freestanding HfO2 membrane with (001) faces and 2 cation layers, derived from the polar oIII polymorph (Pca2_1), polar axis c, 1×2 cell, with 1 × (O²⁻ added on the positive face and O²⁻ taken off on the negative face) per 52 Å² cell, faces named by its polarization as cut; r²SCAN+rVV10 (remark: not checked against measurements); ΔE_bulk of the parent phase relative to the m-phase (P21/c) 44.8 meV per cation
freestanding ZrO2 membrane with (101) faces and 12 cation layers, derived from the centrosymmetric Pbcn polymorph, indexed on a 5.0 × 5.6 × 5.2 Å cell, bare; LDA on r²SCAN+rVV10 geometries (remark: not checked against measurements); ΔE_bulk of the parent phase relative to the m-phase (P21/c) 198.1 meV per cation